{"formula": "the reaction CH3CH(CH3)OH* → CH3CH(CH3)O* + H* on Ru(0001) precovered with 5.9 Cl per nm²", "case": "1.02 nm² cell", "xc": "RPBE//rev-vdW-DF2", "remark": "any barrier to entering the layer is left out", "apparent activation barrier, referenced to the gas-phase reactant [eV]": 1.18}
{"formula": "reaction Ir(EtCp)(cod)* → Ir(cyclo[CCH2CH2CHCHCH2CH2CH])(EtCp)* + H* on Ir(211) precovered with 5.5 H per nm²", "case": "1.82 nm² cell, cod: 1,5-cyclooctadiene", "xc": "r2SCAN+rVV10//rev-vdW-DF2", "remark": "the same calculation in rev-vdW-DF2 missed its lab check on clean surfaces' barriers; the barrier may be far too high, as the path may not begin at the reactant's lowest pose; any barrier to entering the layer is left out", "apparent activation barrier, referenced to the gas-phase reactant [eV]": -3.06}
{"formula": "(CH3)2NNH2(ads) → CH3N(CH2)NH2(ads) + H(ads) on Mo(110) at a PF3 precoverage of 3.6 nm⁻²", "case": "cell cross-section 1.12 nm^2", "xc": "optB88-vdW//rev-vdW-DF2", "remark": "the same calculation in rev-vdW-DF2 missed its lab check on clean surfaces' barriers; any barrier to entering the layer is left out", "apparent activation barrier, referenced to the gas-phase reactant [eV]": -1.61}
{"formula": "dissociation of adsorbed H2O into adsorbed OH and H on Rh(211) with 1.7 preadsorbed Cp ligands per nm²", "case": "cell cross-section 1.78 nm^2", "xc": "rev-vdW-DF2", "remark": "this method missed its lab check on clean surfaces' barriers; the search may have missed a lower arrangement of the layer; any barrier to entering the layer is left out", "apparent activation barrier, referenced to the gas-phase reactant [eV]": 0.07}